## orthorhombic Ba<sub>2</sub>Se<sub>3</sub> in Cmc2<sub>1</sub>, orthorhombic
r2SCAN+rVV10 results
electron band mass: 0.43 mₑ